First-principles data

SG4 gives Y₄Ag₄Se₃STe₄ in Pm (remark: doubtful) an electron band mass of 0.64 m_0.
PET-OMAD-S (machine-learned potential) predicts that Li2CdSi in F-43m has a volume of 15.6 Å3/atom.
DFT (LDA) gives dicalcium aluminate (Ca₂Al₂O₅) in Immm (on the lattice of Sr2Al2O5) a direction-averaged hole mass mh (harmonic mean) of 1.651 m_0.
DFT-PBEsol gives Cd4OS3 in Pmn21 an electron band mass of 0.09 m_0.